Compound, Symmetry, Case, measured, Method, Remark, Result
non-crystalline In–Ga–Zn oxide with [In]:[Ga]:[Zn] = 5:1:6, -, "O atom (bonded to 2 In and 2 Zn; 3.71 Å from the defect) at interstitial H (charge -1; as a hydroxyl; nearest metals In at 2.2 Å, Zn at 2.4 Å, Zn at 2.5 Å, In at 2.5 Å and In at 2.9 Å)", -, DFT-r2SCAN, "not checked against measurements; a learned potential made the glass; metals trap two of the electrons, and in HSE06 such forms are almost never as stable as charge +1; includes a lasting rearrangement of the glass; without the cell's charged background, about 0.2 eV higher per unit of positive charge; with the core hole its sign may differ", initial-state O 1s binding energy relative to the average for oxygen in the defect-free film 0.14 eV; change in the atom's initial-state O 1s binding energy on introducing the defect 0.12 eV
dissociation of adsorbed HF into adsorbed F and adsorbed H on the Si-terminated (111) surface of C54 TiSi2, -, -, -, harmonic transition-state theory on r2SCAN+rVV10//rev-vdW-DF2, the same calculation in rev-vdW-DF2 missed its lab check on barriers, "log10 k_fwd (s⁻¹) at 200 °C 9.7; log10 k_fwd (s⁻¹) at 300 °C 9.9; log10 k_fwd (s⁻¹) at 400 °C 10.1; lg(k_rev/s⁻¹) at 300 °C, site-normalised, unit coverages 0.0; log10 of the reactive uptake coefficient per gas-surface collision at T = 300 °C -2.0"
TiAl, "P4/mmm, #123", "B interstitial, energetically preferred site, B with 2 Al and 4 Ti neighbors, B2H6 as the B source, H2 released", -, r2SCAN+rVV10 on rescaled r2SCAN geometries, "not checked against measurements; run without spin, though r2SCAN would give the crystal moments", heat of solution without zero-point correction 0.12 eV; solution energy including r2SCAN zero-point energy -0.20 eV
Ge, -, "substitutional Mn, ground-state structure at each charge state q", -, DFT-HSE06, -, "shift of the defect formation energy on -1.5% hydrostatic volume change, q = -2, Fermi level pinned at the valence band maximum 61 meV; shift of the defect formation energy on +1.5% hydrostatic volume change, q = -2, Fermi level pinned at the valence band maximum -63 meV; ΔE_f at -2% biaxial strain in the (001) plane, lowest-energy defect orientation, q = -2, E_F = E_VBM -116 meV; ΔE_f at +2% biaxial strain in the (001) plane, lowest-energy defect orientation, q = -2, E_F = E_VBM -483 meV; formation energy at -1% strain under [110] uniaxial stress relative to the unstrained crystal, charge state -2, energetically most favourable orientation, Fermi level at the valence band maximum -113 meV; formation energy at +1% strain under [110] uniaxial stress relative to the unstrained crystal, charge state -2, energetically most favourable orientation, Fermi level at the valence band maximum -117 meV"
"polar orthorhombic (Pca21) ZrO2 with Gd on 6.25% of the cation sites, Ge on 3.12% of the cation sites and compensating vacancies on 1.56% of the O sites", -, "stress-free, one quasi-random Zr29Gd2GeO63 cell", -, DFT-HSE06, -, "mean static dielectric constant at fixed strain 26.9; static dielectric tensor component ε_11 at fixed strain, with 1 along the long axis a 21.4; static dielectric tensor component ε_22 at constant strain 27.6; ε_c at fixed strain (static, polar axis) 31.6"
reduced-density amorphous InGaZnO4 (ρ = 5.24 g cm⁻³), -, "In atom (with a share of the trapped electrons; neighbours O at 2.12, 2.27 and 2.35 Å; nearest metal Zn at 3.06 Å; 4.08 Å from the defect) at interstitial H (charge -1; as a hydroxyl; nearest metals Ga at 2.4 Å, Zn at 2.8 Å, In at 2.9 Å, Ga at 3.0 Å and Ga at 3.2 Å)", -, DFT-r2SCAN, "such values missed their lab check, which had only other elements; a learned potential made the glass; it may ionize in a larger cell; metals trap two of the electrons, and in HSE06 such forms are almost never as stable as charge +1; includes a lasting rearrangement of the glass", ¹¹⁵In quadrupole coupling C_Q (eQV_zz/h) -314 MHz; η_Q 0.65
(0001) plane of graphite, -, "one impact of a neutral 48 eV Ar atom, incident along the normal, on a line that passes 0.70 Å from C at the top and 0.72 Å from C at the top, slab at 0 K, at the moment of the greatest force on the projectile", -, DFT-r2SCAN, "not checked against measurements; one trajectory, not a mean", potential energy relative to the slab at rest and the projectile at infinity 21.10 eV
indium vacancy with incorporated hydrogen near the interface between amorphous Al2O3 and the amorphous In3GaZn2O8 beneath it, -, "2.3 Å deep in a-In3GaZn2O8, measured from interface 1", -, DFT-HSE06, one site in one model; the passivant doesn't stay bonded at the defect; this method missed its lab check, isotropic 17O hyperfine parameter at the most spin-polarized atom in charge state +1 -58.2 MHz
hexagonal VB2, -, -, "a = 3, c = 3.06 Å (C32)", DFT-r2SCAN, -, a 2.9854 Å; c-axis lattice parameter 3.0125 Å
amorphous SiO2 surface with OH at an areal density of 4.1 nm⁻², -, "C atom (in a molecule with no bond to the surface; bonded to 3 H and S) of intact adsorbed MeSO3H, 0.69 nm⁻² coverage", -, PBEsol ΔSCF on r2SCAN+rVV10 geometries, "its lab check passed, but had no case like this; one small patch, and a learned potential made the glass; the surface is metastable, as it has a lower form", "C 1s core ionization energy (relative to the vacuum level of the surface with no adsorbate, calibrated using one experimental peak) 290.82 eV"
a-In-Ga-O (cation ratio In:Ga = 1:5), -, "O atom (bonded to 4 Ga; to 3 Ga without the defect; 3.63 Å from the defect) at interstitial H (charge -1; as H on metal; nearest metals Ga at 1.7 Å, Ga at 1.8 Å, Ga at 2.3 Å, Ga at 2.8 Å and In at 3.3 Å)", -, HSE06 on r2SCAN geometries, such values missed their lab check; a learned potential made the glass; usually not the lowest form at this charge, ¹⁷O quadrupole coupling constant (C_Q) 2.21 MHz
Pt(111) at a terrace loading of 0.9 F/nm², -, "etch step *PtF + *F → PtF2(g) (the Pt is an adatom, and takes F from the terrace), 1.07 nm^2 surface supercell", -, transition-state theory on rev-vdW-DF2//r2SCAN+rVV10, not checked against measurements; its electronic state is in doubt; the products lie above the transition state, lg(k/s⁻¹) for passage over the barrier at 25 °C 8.4; lg(k/s⁻¹) for passage over the barrier at 250 °C 10.0; lg(k/s⁻¹) for passage over the barrier at 600 °C 10.9
the reaction Sc(CH3)Cl2* → ScCl2* + CH3* on Al/Sc-terminated Al3Sc(111), -, -, -, optB88-vdW//rev-vdW-DF2, this method puts whole depositions too far uphill, reaction energy with each species adsorbed separately 0.11 eV
ML GeS (structure type: SnS), -, "under -2% uniaxial strain along the zigzag direction, armchair lattice constant fixed, relaxed from a polar initial structure", -, DFT-r2SCAN, not checked against measurements, "σ_armchair (2D, tension positive) -0.34 N/m; stress along the zig-zag direction (2D, positive for tension) -1.13 N/m"
4H-SiC, -, "vacancy on the C sublattice, 4H host, defect of charge +2 at the C site having 4 Si atoms 1.89 Å away", -, DFT-r2SCAN, such values missed their lab check; the frozen core may make Si's shifts 10 to 20% too large, Si 2p binding-energy shift from the defect-free crystal in the initial-state approximation (average of 3 atoms 2.0 Å from the defect center) 1.38 eV; initial-state Si 2p core-level binding energy shift relative to the pristine crystal for an atom 2.1 Å from the defect center 1.48 eV
AbA CbC configuration of the heterobilayer formed by H-WSTe (bottom-up atomic sequence S/W/Te) over MoSe2, -, "sites labeled bottom to top, uppercase for anions and lowercase for cations, strained to the same lattice parameter", -, DFT (LDA), not checked against measurements, valence-band maximum (VBM) vs. vacuum above the slab -3.845 eV; vacuum-aligned CBM (top-side vacuum reference) -3.320 eV
amorphous Al2O3 with 7.2 F atoms/nm², -, "surface Al atom (bonded to 2 O and F, and to C of the adsorbate; 0.9 Å below the adsorbate-free surface's top heavy atom) beside reacted AlMe3 (split into C2H6Al (on F) and CH3 (on Al)), 0.90 nm⁻² coverage", -, HSE06 ΔSCF on r2SCAN+rVV10 geometries, "its lab check passed, but had no case like this; one small patch, and a learned potential made the glass; the surface is metastable, as it has a lower form; its calibration, in a metal, may not carry over; other products may be lower", "Al 2p3/2 core ionization energy (relative to the vacuum level of the surface with no adsorbate, calibrated using one experimental peak) 80.71 eV"
WSi2, "I4/mmm, #139", "C11b-type structure, tensile axis [101], uniaxial stress state", -, DFT-r2SCAN, -, Young's modulus E in the linear elastic regime 538 GPa
polar o-phase (Pca21) HfO2 (001) film with 6 layers of metal ions and vacuum on both sides, -, "polar axis c, 1×2 cell, with 2 × (OH⁻ added on the positive face and H⁺ added on the negative face), doped with 1 Y for Hf and 1 interstitial H per 52 Å² cell, dopants in the outermost cation layer at the polarization's positive face", -, one-shot HSE06 on r2SCAN+rVV10 orbitals and geometries, the same calculation in r2SCAN+rVV10 missed its lab check; includes a lasting rearrangement of the host with the dopants in the middle, segregation energy relative to the middle of the film (negative = favorable) -1.175 eV per Y
a-In-Ga-O (cation ratio In:Ga = 1:1), -, "In atom (bonded to 6 O; 2.86 Å from the defect) at interstitial H (charge -1; as H on metal; nearest metals Ga at 1.7 Å, Ga at 2.2 Å, In at 2.3 Å, In at 2.9 Å and Ga at 3.1 Å)", -, DFT-r2SCAN, "not checked against measurements; a learned potential made the glass; usually not the lowest form at this charge; includes a lasting rearrangement of the glass; without the cell's charged background, about 0.2 eV higher per unit of positive charge; with the core hole its sign may differ", initial-state In 1s binding energy relative to the average for indium in the defect-free film -0.32 eV; change in the atom's initial-state In 1s binding energy on introducing the defect -0.41 eV
alpha-AlF3, "R-3c, #167", As substituting for Al, -, DD-RSH-CAM, -, ZPL energy for hole capture by the -1 charge state 11.93 eV; lattice relaxation energy for hole capture by the -1 charge state 2.78 eV; mean phonon energy of the q → q + 1 hole-capture transition with q = -1 55 meV; lower bound on the Huang–Rhys factor S for hole capture in charge state -1 50.7; classical energy barrier for hole capture by multiphonon emission at charge -1 7.53 eV; vertical emission energy for radiative hole capture by the -1 state 9.15 eV
an interstitial N2 molecule in amorphous Ga2O3, -, "charge 0, as an N2 molecule, with N bonded to no metal, and N bonded to no metal", -, DFT-r2SCAN, a learned potential made the glass, r(N–N) 1.094 Å; highest harmonic wavenumber of the defect with the host atoms frozen 2388 1/cm; mean q_Bader of that N -0.04 e
a-In2O3, -, "In atom (bonded to 6 O; 3.26 Å from the defect) at interstitial H (charge -1; as H on metal; nearest metals In at 1.8 Å, In at 2.0 Å, In at 2.5 Å, In at 3.3 Å and In at 3.7 Å)", -, LAK on r2SCAN geometries, "such values missed their lab check, which had only other elements; a learned potential made the glass; usually not the lowest form at this charge", ¹¹⁵In quadrupole coupling C_Q (eQV_zz/h) -235 MHz
cubic CeO2, -, "Al interstitial, at Δμ(Al) = 0 eV vs. the element", -, r2SCAN with HSE06 band edges, a lower state may be missing; not checked against measurements, energy of formation for net charge +3 with the electron chemical potential at the VBM -8.03 eV; formation energy for E_F in the middle of the band gap -2.58 eV